ωB97M-V/SMD//B3LYP-D4 with no outer waters run on [Cu(C₂H₂N₃)(C₂H₃N₃)(H₂O)₃]⁺(aq), square pyramidal, doublet, ligand bound by 2 ring N, protonated at ring N; ligand, in any protonation state: 1,2,4-triazole finished: lowest Wiberg bond order from Cu to the ligand's ring N = 0.24, highest Wiberg bond order from Cu to the ligand's ring N = 0.30, min. Cu–O(aqua) Wiberg bond order (WBO) = 0.06, Cu–H₂O Wiberg bond order (highest value) = 0.17